Computed values

DFT (PBE) gives SrAu3Ge (100) (P4/nmm) a workfunction of 4.12 eV.
r2SCAN+rVV10 predicts that KPdGe (001) (P4/nmm) has a workfunction of 1.62 eV.
r2SCAN+rVV10 predicts that Ba2Pd (331) (Fm-3m) has a workfunction of 2.36 eV.
r2SCAN+rVV10 predicts that AgPb2Se6 (001) (I4/mcm) has a workfunction of 5.11 eV.
DFT (PBE) gives LiMgHf2Al2 (111) (P-4m2) a workfunction of 3.99 eV.
DFT (r2SCAN) predicts that the (010) surface of CsAu2Sn (Cmcm) has a workfunction of 1.47 eV.
r2SCAN+rVV10 predicts that Zr2ReRh (331) (Fm-3m) has a workfunction of 3.99 eV.
DFT (r2SCAN) gives Hf2N (01-12) (P-3m1) a workfunction of 3.05 eV.
r2SCAN+rVV10 gives La2C2Te (10-1) (P21/c) a workfunction of 2.91 eV.
DFT (r2SCAN) gives the (201) surface of La2Pd2Cd (P4/mbm) a workfunction of 3.01 eV.
r2SCAN+rVV10 predicts that tetragonal BaNi2As2 (103) (no spin) has a workfunction of 3.62 eV.
r2SCAN+rVV10 gives L21 MgNi2Sb (110) (no spin) a workfunction of 4.17 eV.
DFT (PBE) gives CeRh2Si2 (112) (I4/mmm) a workfunction of 3.95 eV.
DFT (PBE) gives TaTc (211) (Pm-3m) a workfunction of 3.93 eV.
r2SCAN+rVV10 predicts that AcPd (010) (Cmcm) has a workfunction of 2.50 eV.
DFT (r2SCAN) predicts that the (102) surface of L10 PtZn (P4/mmm) has a workfunction of 4.58 eV.